First-principles data

At the r²SCAN shifted to the HSE06 gap level, RbIrF<sub>5</sub> in C2/c shows a principal refractive index at 589 nm (axis close to the bc-plane normal) of 1.65, a n<sub>b</sub>(589 nm) of 1.65 and a n at 589 nm along the indicatrix axis 6° from the crystallographic c axis of 1.70.